Computed values

[r2SCAN] RuVNb3 in C2/m: mean atoms-in-molecules (AIM) charge on Nb = 0.29 e, mean atoms-in-molecules (AIM) charge on V = 0.43 e, mean atoms-in-molecules (AIM) charge on Ru = -1.31 e